Computed values

MoNbS₄ (space group P6̄m2, no. 187), niobium-site tungsten (W_Nb), +3% biaxial strain in the (0001) plane, 1/4 doping by GFN1-xTB (tight binding) → density of states within about 0.4 eV of the Fermi energy 0.397 states/eV per atom
shcherbinaite (vanadium(V) oxide), (010) surface plane, d_slab = 17.3 Å by DFT-PBEsol → ionization potential (IP) 6.69 eV